Computed values

crystal  space group  case  method  result
2H-CuO2Y  -  -4.5% biaxial strain in the (0001) plane, other dimensions held  HSE06  onset of strong absorption (10 per μm) 4.160 eV; reflectance at 589 nm 11.81 %; refractive index at 589 nm 2.047; extinction coefficient at 589 nm 0.000; refractive index at 193 nm 1.701; extinction coefficient at 193 nm 0.774
MgO4SiZn  Cm  -  HSE06  onset of strong absorption (10 per μm) 5.889 eV; reflectance at 589 nm 7.284 %; refractive index at 589 nm 1.739; extinction coefficient at 589 nm 0.000; refractive index at 193 nm 1.966; extinction coefficient at 193 nm 0.221
YCl3  Pmmn  -  LDA  onset of strong absorption (10 per μm) 4.086 eV; reflectance at 589 nm 10.80 %; refractive index at 589 nm 1.979; extinction coefficient at 589 nm 0.000; refractive index at 193 nm 2.596; extinction coefficient at 193 nm 0.731
ordered PbSnS0.5Te1.5  P4mm  -  r2SCAN  onset of strong absorption (10 per μm) 1.140 eV; reflectance at 589 nm 59.20 %; refractive index at 589 nm 5.167; refractive index at 193 nm 1.186; extinction coefficient at 193 nm 1.564